| crystal | space group | case | method | remark | surface energy [J/m2] |
|---|---|---|---|---|---|
| Ac2Ge2O7 | P21/c | (10-2) surface plane | r2SCAN meta-GGA | - | 0.83 |
| As2PbTe4 | P21/m | (20-1) surface plane | r2SCAN+rVV10 | - | 0.27 |
| CsF6Fe | R-3 | (11-20) surface plane | r2SCAN+U | - | 0.10 |
| MoO2S2Sn | P3m1 | (0001) surface plane | r2SCAN+rVV10 | - | 0.19 |
| GaRbSb4 | Pnma | (103) surface plane | r2SCAN+rVV10 | - | 0.57 |
| beta-metaboric acid | - | (001) surface plane | r2SCAN meta-GGA | - | 0.28 |
| Cl2LiNa2 | P-3m1 | (01-14) surface plane | r2SCAN+rVV10 | - | 0.25 |
| Ta2W3Si10 | C2/m | (113) surface | r2SCAN meta-GGA | - | 2.35 |
| AlNbO3 | Pmn21 | (031) surface | r2SCAN meta-GGA | may be polar | 1.77 |
| L12 Pt3Zr | - | (211) surface plane | r2SCAN+rVV10 | - | 2.62 |
| Cr3SiV | R3m | (01-18) surface plane | r2SCAN meta-GGA | may be polar | 2.76 |
| InSi4P | C2 | (110) surface | r2SCAN meta-GGA | may be polar | 0.66 |
| CrFeH2O4 | R3m | (0001) surface plane | r2SCAN+rVV10 | may be polar | 0.85 |
| Fe3Gd2Ni7 | Cmmm | (112) surface plane | r2SCAN meta-GGA | - | 2.07 |
| Bi3CoHf3Ir2 | Imm2 | (100) surface plane, no spin | r2SCAN meta-GGA | - | 1.53 |
| AgTe | Pbca | (100) surface plane | r2SCAN+rVV10 | - | 0.42 |
| MgBeS2 | I-42d | (103) surface | r2SCAN meta-GGA | - | 0.75 |
| ordered Ga0.5Al0.5F3 | R-3 | (11-20) surface plane | r2SCAN meta-GGA | - | 0.98 |
| indium monotelluride | R3m | (11-20) surface plane | r2SCAN+rVV10 | - | 0.62 |
| CdHg5S6 | P31m | (10-10) surface plane | r2SCAN meta-GGA | - | 0.17 |
| CaO6SiTe | P-31c | (0001) surface plane | r2SCAN meta-GGA | - | 1.15 |
| chalcopyrite ZGP | - | (102) surface plane | r2SCAN meta-GGA | - | 0.93 |
| CoSb3Zr5 | P63/mcm | (21-30) surface plane, no spin | DFT (PBEsol) | - | 1.42 |
| MgCd2PI3 | Pm | (10-1) surface | r2SCAN+rVV10 | may be polar | 0.40 |